Computed values

DFT-HSE06 gives orthorhombic SnGeCSi5 (P222, No. 16) (remark: doubtful: it includes the strain energy of another functional's geometry) a formation energy of 0.34 eV/atom.
rev-vdW-DF2 gives monoclinic bismuth diselenide (BiSe2) (C2/m, No. 12) a formation energy of -0.30 eV/atom.
DFT-PBEsol gives monoclinic intermetallic Pd4Au3Sn2 (C2/m, No. 12) a formation energy of -0.36 eV/atom.
SCAN+rVV10 predicts that cubic Cd3PbS4 (cadmium lead sulfide) (Pm-3m, No. 221) has a formation energy of -0.64 eV/atom.
MACE-MPA-0 (machine-learned potential) predicts that orthorhombic Sc3Si (scandium silicide) (Pnma, No. 62) has a formation energy of -0.45 eV/atom.
MACE-MPA-0 (machine-learned potential) predicts that monoclinic Na2Li2V4SeS7 (Cm, No. 8) has a formation energy of -1.01 eV/atom.
WC gives orthorhombic SrCa3Sn2O8 (strontium calcium tin oxide) (Amm2, No. 38) (remark: doubtful: it includes the strain energy of another functional's geometry) a formation energy of -2.44 eV/atom.
DFT-PBEsol predicts that hexagonal intermetallic Co2PdNi (P-6m2, No. 187) has a formation energy of 0.08 eV/atom.
DFT-r2SCAN gives triclinic IrIn6Se2S (P1, No. 1) a formation energy of -0.41 eV/atom.
DFT (LDA) gives tetragonal intermetallic LaAu2Ag2 (I4/mmm, No. 139) (remark: doubtful: it includes the strain energy of another functional's geometry) a formation energy of -0.40 eV/atom.
PBEsol+D3(BJ) predicts that Mg4ZnSTe2Se2 (P1) (remark: doubtful: it includes the strain energy of another functional's geometry) has a formation energy of -0.93 eV/atom.
MS-B86bl gives ZrRhAs (Pnma) (remark: doubtful: it includes the strain energy of another functional's geometry) a formation energy of -1.16 eV/atom.
r2SCAN+D3(BJ) gives orthorhombic TiRuIr2O8 (titanium ruthenium iridium oxide) (Imm2, No. 44) a formation energy of -1.56 eV/atom.
WC predicts that tetragonal intermetallic RhPtNiAl3 (P4mm, No. 99) (remark: doubtful: it includes the strain energy of another functional's geometry) has a formation energy of -0.88 eV/atom.
DFT-HSE06 predicts that tetragonal Sr2Pd4P3 (strontium palladium phosphide) (I-4m2, No. 119) (remark: doubtful: it includes the strain energy of another functional's geometry) has a formation energy of -1.02 eV/atom.
PET-MAD-S 1.6 (machine-learned potential) gives monoclinic InBNP (Cm, No. 8) a formation energy of 0.05 eV/atom.
PBEsol+D3(BJ) predicts that a 2D sheet of monoclinic GaAl2Te3 (gallium aluminum telluride) (C2/m, No. 12) (1L) has a formation energy of -0.12 eV/atom.
vdW-DF3-opt2 gives tetragonal intermetallic MgPt2Al (I4/mmm, No. 139) (remark: doubtful: it includes the strain energy of another functional's geometry) a formation energy of -0.93 eV/atom.
PET-MAD-S 1.6 (machine-learned potential) gives orthorhombic CsRbPdS2 (cesium rubidium palladium sulfide) (Imm2, No. 44) a formation energy of -1.07 eV/atom.
PET-OMat-S (machine-learned potential) predicts that orthorhombic intermetallic AuCu2Zn (Pmmm, No. 47) has a formation energy of -0.09 eV/atom.
DFT-r2SCAN gives tetragonal TlGa3S4 (thallium gallium sulfide) (I422, No. 97) a formation energy of -0.64 eV/atom.
optPBE-vdW predicts that monoclinic Au2HgSiSSe3 (Cm, No. 8) has a formation energy of -0.16 eV/atom.
DFT-HSE06 predicts that tetragonal ZrV2B2 (zirconium vanadium boride) (I4/mmm, No. 139) (remark: doubtful: it includes the strain energy of another functional's geometry) has a formation energy of -0.74 eV/atom.
rSCAN gives tetragonal Sr2Zn3InGe4 (strontium zinc indium germanide) (P-4m2, No. 115) (remark: doubtful: it includes the strain energy of another functional's geometry) a formation energy of -0.37 eV/atom.